Calculated properties

Within optB88-vdW//rev-vdW-DF2, SiH(CH$_3$)$_3$* → SiH(CH$_3$)$_2$* + CH$_3$* on Ir(111) precovered with 11.6 F atoms/nm² (1.03 nm² of surface per periodic cell) (remark: the same calculation in rev-vdW-DF2 missed its lab check on clean surfaces' barriers; only an estimate, as no saddle converged; the clean surface's value is doubtful; it binds differently on the clean surface) is found to have a transition-state destabilization relative to the clean surface, both energies referenced to the gas (positive = less stable) of -2.12 eV.

the reaction Ru(hfac)2(CO)2* → Ru(CF3C(O)CC(CF3)O)(hfac)(CO)2* + H* on Ru(0001) precovered with 3.8 CO per nm² (1.59 nm² cell, hfac: hexafluoroacetylacetonate) was studied in RPBE//rev-vdW-DF2 (remark: the barrier may be too high, as the path starts above the reactants' lowest state), where its transition-state destabilization relative to the clean surface, both energies referenced to the gas (positive = less stable) equals 1.67 eV.

N$_2$H$_4$* → NH$_2$NH* + H* on Mo(110) precovered with 2.9 (CH$_3$)$_3$CN/nm² (1.75 nm² of surface per periodic cell) was studied in r2SCAN+rVV10//rev-vdW-DF2 (remark: the same calculation in rev-vdW-DF2 missed its lab check on clean surfaces' barriers; the clean surface's cell may differ in width), where its transition-state destabilization relative to the clean surface, both energies referenced to the gas (positive = less stable) equals 0.61 eV.

Within optB88-vdW//rev-vdW-DF2, the reaction Si2H6* → SiH3SiH2* + H* on Si-terminated tetragonal MoSi2(112) precovered with 6.5 Br per nm² (1.24 nm² cell) (remark: the same calculation in rev-vdW-DF2 missed its lab check on clean surfaces' barriers; the layer has a lower arrangement that the search missed; the surface itself rearranges; it binds differently on the clean surface) is found to have a transition-state destabilization relative to the clean surface, both energies referenced to the gas (positive = less stable) of 0.50 eV.

Within rev-vdW-DF2, the reaction AlCl3* → AlCl2* + Cl* on Al-terminated θ-CuAl2(001) precovered with 3.8 (Cp) per nm² (1.83 nm² of surface per periodic cell) (remark: this method missed its lab check on clean surfaces' barriers; the surface itself rearranges; the layer rearranges into a higher form than its reference, and a lower one may exist; the search may have missed a lower arrangement of the layer; only an estimate, as no saddle converged; it binds differently on the clean surface; the clean surface's cell may differ in width) is found to have a transition-state destabilization relative to the clean surface, both energies referenced to the gas (positive = less stable) of 1.68 eV.

the surface step AlH$_3$(N(CH$_3$)$_3$)* → N(CH$_3$)$_3$* + AlH$_3$* on F-precovered Rh(111) (9.9 F per nm²) (1.01 nm² of surface per periodic cell) was studied in optB88-vdW//rev-vdW-DF2 (remark: the same calculation in rev-vdW-DF2 missed its lab check on clean surfaces' barriers; the clean surface was searched harder than the layer), where its transition-state destabilization relative to the clean surface, both energies referenced to the gas (positive = less stable) equals 1.16 eV.

SiH$_3$Cl(ads) → SiH$_2$Cl(ads) + H(ads) on iPr-dad-precovered (0.6 nm⁻²) Co/Si-terminated CoSi(100) (1.56 nm² cell, iPr-dad: 1,4-diisopropyl-1,4-diazabutadiene) was studied in optB88-vdW//rev-vdW-DF2 (remark: the same calculation in rev-vdW-DF2 missed its lab check on clean surfaces' barriers; the clean surface's value is doubtful; the clean surface's cell may differ in width), where its transition-state destabilization relative to the clean surface, both energies referenced to the gas (positive = less stable) equals -0.21 eV.

Within optB88-vdW//rev-vdW-DF2, the reaction Si2H6* → 2 SiH3* on Ni/Si-terminated NiSi(111) precovered with 1.9 dmap per nm² (1.54 nm² cell, dmap: 1-dimethylamino-2-propoxide) (remark: the same calculation in rev-vdW-DF2 missed its lab check on clean surfaces' barriers; the layer has a lower arrangement that the search missed; the clean surface's cell may differ in width) is found to have a transition-state destabilization relative to the clean surface, both energies referenced to the gas (positive = less stable) of -0.13 eV.